Task: estimate the DFT-PBE result for ZrNbCN [P4mm, #99] (+1.5% biaxial strain in the (001) plane).
Answer: average volume per atom 12 Å3/atom

Q: What does DFT-HSE06 give for CdSnMgO3 [Pmm2] (at 12 GPa)?
A: The calculated direct gap Eg,dir is 1.813 eV.